With transition-state theory on r²SCAN+rVV10, we obtain for the reaction O-Al(OiPr)2* + H2O → O-Al(OH)(OiPr)* + iPrOH (co-reactant's ligand exchange; following O-H* + Al(OiPr)3 → O-Al(OiPr)2* + iPrOH; the grafted Al is bonded to one O and one OH of the surface) on α-cristobalite SiO2(101) with 4.9 single silanols per nm² (1.63 nm² cell) (remark: this method missed its lab check on barriers; the products lie above the transition state) a log10 k for the surface reaction of the adsorbed reactant (k in s⁻¹, 100 °C) of 9.7, a log10 k for the surface reaction of the adsorbed reactant (k in s⁻¹, 200 °C) of 10.3, a log10 k for the surface reaction of the adsorbed reactant (k in s⁻¹, 300 °C) of 10.7 and a log10 k for the surface reaction of the adsorbed reactant (k in s⁻¹, 400 °C) of 11.0.
With optB88-vdW//rev-vdW-DF2, we obtain for the reaction 1/2 [RhCl(CO)2]2(g) + 1/2 SiH4(g) → Rh(s) + 1/2 SiCl2(g) + 2 CO(g) + H2(g) (remark: this method missed its lab check, putting depositions too far uphill) a Gibbs reaction energy at 200 °C, all gases at 1 bar each of -0.24 eV and a Gibbs reaction energy at 300 °C, all gases at 1 bar each of -0.58 eV.
Calculations on anatase TiO2 with 3 P for Ti and 1 Li for Ti in 16 formula units (lowest arrangement found, stress-free, space group P1, the ideal anatase cell's axes a ≤ b) with PBEsol (remark: the same calculation in r2SCAN+rVV10 missed its lab check) yield a soft-mode frequency along the a axis of 102 cm⁻¹, an ω$_{soft}$ (E ∥ b) of 295 cm⁻¹, a polar soft-mode frequency ω$_{SM}$ along c of 305 cm⁻¹, an a-axis soft-mode contribution normalized to the a-axis ionic dielectric constant of 0.10, a soft-mode share of the b-axis lattice permittivity of 0.10 and a soft-mode fraction of the ionic dielectric constant along c of 0.06.
Calculations on an O atom (in C4CoO4; bonded to C; O-C 1.16 Å; one of 6 alike) of reacted Co2(CO)8 (split into 2 × C4CoO4 (on Cu)) on clean Cu(111) (coverage 1.14 per nm²) with RPBE ΔSCF on r²SCAN+rVV10 geometries (remark: its lab check passed, but had no case like this; other products may be lower) yield a binding energy of the O 1s photoemission line (zero at the Fermi level, calibrated using one measured line) of 531.80 eV.
With rev-vdW-DF2, we obtain for substitutional S at the Ni site 1.6 Å below the Ni/Si-terminated NiSi(010) surface (axes b < a < c) (remark: metastable, as the impurity lies over 1 eV lower away from the site) a height of S relative to the top atomic plane of the clean surface of -1.12 Å, a S displacement from the ideal lattice site of 0.78 Å, a shortest S–Ni distance of 2.26 Å, a shortest S–Si distance of 2.26 Å, a net Bader charge of S of -1.09 e and a maximum relaxation distance of any host atom of 0.76 Å.
With r²SCAN, we obtain for O at a vacancy of Si near Si on Ti's site in Ti$_{5}$Si$_{3}$ (pentatitanium trisilicide) (P6$_{3}$/mcm, hexagonal) (replacing one 4d Ti atom) (remark: probably only metastable against splitting into two defects) a defect relaxation volume (192-site supercell) of -7.5 Å3 and a shortest defect–Ti distance of 1.95 Å.
Calculations on a bilayer of SnSSe (Se-Sn-S from the bottom) on SnSSe (S-Sn-Se from the bottom) sliding from AbC AcB to AbC BaC stacking (sites lettered from the bottom, anions in capitals) with r²SCAN+rVV10 (remark: not checked against measurements) yield an areal sliding energy barrier of 1.395 meV Å⁻², a maximum shear stress along the interlayer sliding path of 329 MPa, a 2D stiffness coefficient C11 of a single layer of 76.1 N/m and a 2D stiffness coefficient C12 of a single layer of 18.9 N/m.
With DD-r²SCAN, we obtain for a complex of the Li interstitial and Ti substituting for Hf ($\mathrm{Li_{i}}$–$\mathrm{Ti_{Hf}}$) in baddeleyite-type hafnia (in its lowest form at each charge) (remark: the supercell may bias an open shell's anisotropy; not checked against measurements) a dE_f/dε for biaxial strain in the (001) plane, tension positive, q = 0 of 4 meV/% and a ∂E$_{form}$/∂ε for [100] uniaxial loading with free lateral relaxation, tensile strain positive, charge 0 of -15 meV/%.
With rev-vdW-DF2, we obtain for the band of the scissor of CH2 bonded to two C (the lower in wavenumber of 2 such; one mode per cell) at the reacting site after the step Ru(EtCp)2 → C14H17Ru* + H* (Ru(EtCp)2 dissociates at a C-H bond of an ethyl's CH3) on Ir(111) surface with a (2×2) overlayer of O in fcc hollows at 0.25 ML coverage (1.0 nm² cell) (remark: not checked against measurements; the product may have lower forms) an IR intensity per cell with the field normal to the surface of 0.0 km/mol.
Calculations on wurtzite AlN alloyed with Mg and Zr at 8.33% and 8.33% of the cation sites, respectively ((0001) film at +3% biaxial strain, one quasi-random Al40Mg4Zr4N48 cell, uniform polarization reversal through the layered hexagonal structure) with r²SCAN (remark: not checked against measurements) yield a transition-state energy for polarization switching, relative to the initial polar state of 144.6 meV per formula unit, a total energy change on polarization reversal with the dopant configuration frozen of -0.5 meV per formula unit and a spontaneous polarization P$_{s}$ (half the switched charge along c) of 107.4 μC cm⁻².
With r²SCAN+rVV10, we obtain for an N atom (bonded to 2 C and Sn, and to Si of the surface; one of 2 alike) of intact adsorbed Sn(NMe2)4 on bare β-Si3N4(0001) (coverage 0.67 per nm²) (remark: the surface is metastable, as it has a lower form) a length of the shortest nitrogen–carbon bond of 1.49 Å, a max. N-C bond distance of 1.50 Å, a d(N–Sn) of 2.34 Å, a N–Si bond length to the surface of 1.84 Å and a height h above the top non-H atom of the adsorbate-free slab of 1.4 Å.
With HISS, we obtain for an interstitial C atom close to the interface between Al$_{2}$O$_{3}$ and 4H-SiC(0001) (1.1 Å into the amorphous Al2O3 from interface 1, the Si face, (0001), of 4H-SiC against Al2O3, bonded to 1 Al + 2 O at charge +2, bonded to 3 Al + 1 O at charge -2) (remark: one site in one model; shallow levels aren't counted; includes a wider rearrangement of the stack; the defect moves or rebonds away from this site; its depth differs with its charge) a stable charge state q at E$_{F}$ = E$_{V}$ (4H-SiC) of 2 e and a thermodynamically stable charge state with the Fermi level at the 4H-SiC CBM of -2 e.
Calculations on Ni(CH$_{2}$CHCH$_{2}$)$_{2}$* → Ni(CH$_{2}$CHCH$_{2}$)(CH$_{2}$CCH$_{2}$)* + H* on Si-terminated NiSi$_{2}$(111) with 15.6 Si/nm² preadsorbed (1.15 nm² cell) with harmonic transition-state theory on r²SCAN+rVV10//rev-vdW-DF2 (remark: the same calculation in rev-vdW-DF2 missed its lab check on clean surfaces' barriers; the barrier may be too low, as DFT didn't follow the whole path; may be too fast, as any rise to the separated fragments isn't counted) yield a log10(k$_{f}$/s⁻¹) at 200 °C of -5.3, a log10(k$_{f}$/s⁻¹) at 300 °C of -1.8, a log10(k$_{f}$/s⁻¹) at 400 °C of 0.6 and a log10 of the probability of reaction per surface impingement from the gas at 300 °C of -2.6.
Calculations on interstitial O in amorphous In-Ga-Zn-O with an In:Ga:Zn atomic ratio of 3:1:2 (at a site where it rests at charge 0 as a peroxide ion, with O bonded to Zn at 1.93 Å, In at 2.44 Å, and O bonded to In at 2.27 Å, In at 2.31 Å, In at 2.32 Å, Fermi level at the conduction band minimum, against ½O2) with HSE06 (remark: a learned potential made the glass; not checked against measurements, and a related check on crystals missed; one site in one model) yield an energy required to form the defect in charge state 0 of 1.15 eV.
With r²SCAN+rVV10, we obtain for the band of the antisymmetric C-H stretch of CH3 bonded to Si (2 modes per cell) at the reacting site after the step SiH3CH3(g) → SiH2CH3* + H* (at the two atoms of one dimer (bare Si and bare Si)) on clean Si0.5Ge0.5(001)-2×1 (2.5 nm² cell) (remark: the product may have lower forms) a mean bond length ⟨r⟩ of the stretching bonds of 1.093 Å and a Cartesian harmonic force constant k coupling the two atoms along their bond of 30.2 eV/Å².
Calculations on a complex of a vacant Si site and Ga substituting for Si ($\mathrm{Va_{Si}}$–$\mathrm{Ga_{Si}}$) in 4H-silicon carbide (P6$_{3}$mc, hexagonal) (on the hexagonal site of Si and the quasi-cubic site of Si, net spin 3 μB at charge -2 and 2 μB at charge -3) with HSE06 (remark: the spin is unsure; the pair isn't bound at some charges; the carrier changes its orbital on the way; such barriers missed their lab check, and real ones can be far lower) yield an E$_{b}$ (Marcus), electron capture, q = -2 of 0.02 eV.
With HSE06, we obtain for a complex of Hf substituting for Y and F substituting for O ($\mathrm{Hf_{Y}}$–$\mathrm{F_{O}}$) in cubic yttria (in its lowest form at each charge) (remark: the supercell may bias an open shell's anisotropy; not checked against measurements) a shift of the defect formation energy on -1.5% hydrostatic volume change, q = -1, Fermi level pinned at the valence band maximum of 44 meV, a shift of the defect formation energy on +1.5% hydrostatic volume change, q = -1, Fermi level pinned at the valence band maximum of -49 meV, a strain-induced change in formation energy of the defect in charge state -1 with the Fermi level at the valence band maximum, most favourable orientation, (001) biaxial strain of -2% of 15 meV, a strain-induced change in formation energy of the defect in charge state -1 with the Fermi level at the valence band maximum, most favourable orientation, (001) biaxial strain of +2% of -156 meV, a change in defect formation energy at -1% strain under uniaxial stress along [110] for charge state -1, most favorable orientation, Fermi level at the VBM of -35 meV and a change in defect formation energy at +1% strain under uniaxial stress along [110] for charge state -1, most favorable orientation, Fermi level at the VBM of -57 meV.
Calculations on the PtF$_{6}$···HN(CH$_{3}$)$_{2}$ reactant complex on the gas-phase protonolysis pathway to Pt(N(CH$_{3}$)$_{2}$)F$_{5}$ + HF (triplet) with ωB97X-D3(BJ) yield a distance between the Pt and F atoms whose bond is broken in the reaction of 1.97 Å, a Mayer bond index of the Pt-F bond that the reaction cleaves of 0.55, a distance between the H and N atoms whose bond is broken in the reaction of 1.06 Å, a Mayer bond index of the H-N bond that the reaction cleaves of 0.83, a d(Pt–N) for the bond formed by the reaction of 3.51 Å and a Mayer bond order (MBO) of the Pt–N bond created during the reaction of 0.00.
With r²SCAN+rVV10, we obtain for the band of the antisymmetric S-H stretch of hydrogen-bonded SH2 bonded to Zn (one mode per cell) at the reacting site after the step S-H* + MoO2Cl2 → S-MoO2Cl* + HCl on zinc-blende ZnS(110) with 1 ML of H$_{2}$S (one per surface Zn), one-third dissociated into SH and H (1.2 nm² cell) (remark: not checked against measurements; the product may have lower forms) an IR intensity per cell with the field normal to the surface of 16 km/mol.
Calculations on Cp2Mg on the bare (110) face of Ta (coverage 0.81 per nm², intact) with vdW-DF2 (remark: partly dissociated, with a bond stretched by over 18%; at best metastable, as a reacted form is lower in r2SCAN+rVV10) yield a shortest bond from adsorbate Mg to surface Ta of 2.86 Å.
With r²SCAN+rVV10, we obtain for the etch step (*Ge)Ge(OH)3 + H2O(g) + NH3(g) → *GeH + Ge(OH)4(g) + NH3(g) (H2O breaking the last Ge-Ge back bond, with NH3 as the proton's relay; once the site has reacted with 2 H2O) on H/Ge(110) at a coverage of one H on every top-layer Ge atom (1.36 nm² cell) (remark: its k-points omit Γ, so the gap may be too wide) a vacuum-aligned HOMO level of the starting slab of -4.88 eV and a pre-reaction lowest unoccupied energy level of the slab with respect to vacuum of -3.16 eV.
With DD-r²SCAN, we obtain for a complex of Ge substituting for La and Al substituting for La ($\mathrm{Ge_{La}}$–$\mathrm{Al_{La}}$) in A-type lanthana (in its lowest form at each charge) (remark: depends on the cell's size; not checked against measurements) a V$_{rel}$ (q = -3, E$_{F}$ = VBM) of 8.9 Å3, a relaxation volume ΔV$_{rel}$ of the -3 charge state, Fermi energy at the conduction band edge of 7.5 Å3, a rate of change of the formation energy with equibiaxial tensile strain in (001), charge -3, Fermi level at the top of the valence band of -122 meV/%, a lowest slope of formation energy vs. tensile strain among defect orientations, uniaxial stress along [100], charge -3, Fermi level at the valence band maximum of -91 meV/% and a maximum strain derivative of the defect formation energy over orientations, uniaxial tension along [100], charge state -3, Fermi level at the VBM of 11 meV/%.
With HSE06 on r²SCAN+rVV10 geometries, we obtain for polar o-ZrO$_{2}$ co-doped with cation-site La (3.12%) and anion-site H (1.56%) (stress-free, one quasi-random Zr31LaO63H cell, uniform polarization reversal with oxygen crossing the cation planes, through Pbcm) (remark: not checked against measurements) a transition-state energy for polarization switching, relative to the initial polar state of 160.6 meV per formula unit.
With r²SCAN ΔSCF on r²SCAN+rVV10 geometries, we obtain for a surface Zr atom (bonded to 6 O, and to F of the adsorbate; 1.6 Å below the adsorbate-free surface's top heavy atom; one of 2 alike) beside intact adsorbed HfF4 on hydroxylated (-111) surface of monoclinic ZrO$_{2}$ with 4.5 bridging OH groups per nm² (coverage 0.75 per nm²) (remark: its lab check passed, but had no case like this; its calibration, in a metal, may not carry over; a bond of the surface opens; less sure for a transition metal in a compound) a Zr 3d5/2 binding energy (referenced to the vacuum level of the adsorbate-free surface, calibrated to one measured line) of 186.20 eV.
Calculations on an ordered monolayer of the carboxylic acid C7H5F9O2 (R-COOH → RCOO* + H*, R = 1H,1H,2H,2H-perfluorohexyl, H* on a surface anion) on clean rutile TiO$_{2}$(110) (2.09 molecules per nm², 2 per cell) with r²SCAN+rVV10 on rev-vdW-DF2 geometries (remark: not checked against measurements; sensitive to the slab's thickness) yield a reaction energy per molecule relative to the uncoated surface and gas-phase molecules (negative = favorable) of -2.62 eV.
Calculations on the etch step (*Si)2(*SiF)SiF + HF(g) → (*Si)2SiF2 + *SiHF (HF breaking the Si-Si dimer bond) on Si(100)-(2×1), with one F on each dimer atom (1.18 nm² cell) with transition-state theory on HSE06-D3(BJ)//r²SCAN+rVV10 (remark: r2SCAN+rVV10 missed its lab check on barriers) yield a log10 k (k in s⁻¹) at 25 °C, starting from the adsorbed state of -13.2, a log10 k (k in s⁻¹) at 250 °C, starting from the adsorbed state of -2.2 and a log10 k (k in s⁻¹) at 600 °C, starting from the adsorbed state of 3.7.
Calculations on Ag substituting for Ge ($\mathrm{Ag_{Ge}}$) in ordered GeSe$_{0.75}$S$_{0.25}$ (P-1, triclinic) (an ordered alloy, on the 2i site with 1 S + 2 Se neighbours at a mean 2.53 Å) with r²SCAN+rVV10 with HSE06 band edges (remark: a charge may not be stable; a lower state may be missing; a further charge may be stable; this method missed its lab check) yield a lower limit of the stable charge states of -3 e.
With PBEsol, we obtain for the band of the Al-O stretch of OH bonded to Al (mixed with the motion of the slab's own bonds; the lower in wavenumber of 2 such; 8 modes per cell) on AlN(0001), with OH on three in four of the top Al atoms and H2O on the rest (1.0 nm² cell) (remark: the slab has an unscreened polarization field) a mean bond length ⟨r⟩ of the stretching bonds of 1.777 Å.
With r²SCAN+rVV10, we obtain for a top In atom (originally bonded to 6 F) carrying 3 OH (the surface has 3 F fewer) on (01-12)-oriented InF$_{3}$ surface (1.17 nm² cell) a Bader charge on In of 2.12 e, a Q$_{Bader}$(ligands, total) of -1.85 e, an outward movement of the In atom of -0.04 Å, a shortest indium–surface bond length of 2.12 Å and a remaining surface coordination of the In atom, ligands excluded of 3.
With HSE06//r²SCAN+rVV10, we obtain for the reaction 1/2 H2(g) → H(surface) on initially bare GaN(10-10), after adsorbing 18.3 H per nm² (0.99 nm² cell) (remark: not checked against measurements; a rebuilt layer, which a real surface needn't reach) an average reaction energy from zero to this coverage of -0.57 eV and an average reaction energy from 12.2 per nm² to this coverage of 0.17 eV.
With r²SCAN+rVV10, we obtain for Mg-doped polar orthorhombic Hf$_{0.75}$Zr$_{0.25}$O$_{2}$ (Pca2₁) with Mg on 6.25% of cation sites and charge-compensating vacancies on 3.12% of O sites (stress-free, one quasi-random Hf23Zr7Mg2O62 cell) (remark: not checked against measurements) a VRH bulk modulus of 215 GPa and a Hill average of the shear modulus, μ$_{H}$ of 103 GPa.
Calculations on a complex of a P antisite on the In site and a P antisite on the In site ($\mathrm{P_{In}}$–$\mathrm{P_{In}}$) in ZB indium phosphide (charge -2, C1 symmetry, local vibrational mode: the 10th highest of 10 found about its light atoms, shared by the defect's P and P, in a phonon gap) with r²SCAN (remark: its lab check passed, but had no case like this; further local modes may be missing) yield an ω$_{harm}$ of 213 cm⁻¹.